First-principles data

Task: estimate the DFT (r2SCAN) result for Zn2InAl6As7Te2 [#36].
Answer: calculated least direct gap 1.94 eV